First-principles data

crystal  space group  method  result
C15H13Cl3EuN3O  P-1  r²SCAN+rVV10  site moments (Eu) 6.06 μB
CoIr3  P63/mmc  DFT (r2SCAN)  absorption of a small sphere in water (400 to 700 nm) 8.6 μm²/μm³; absorption of a small sphere in water (700 to 1350 nm) 2.7 μm²/μm³
BaNi2Sn2  P4/nmm  DFT (r2SCAN)  field gradient Vzz (Ba) 1.13 ×10²¹ V/m²; field gradient's asymmetry (Ba) 0.00; quadrupole coupling size (Ba) 6.42 MHz; highest NQR line (Ba) 3.21 MHz
RbBaCl3  R3c  r²SCAN+rVV10 shifted to the HSE06 gap  refractive index at long wavelengths 1.58; electronic permittivity 2.48; refractive index at 589 nm 1.59; birefringence at long wavelengths 0.010; birefringence at 589 nm 0.011; Abbe number 46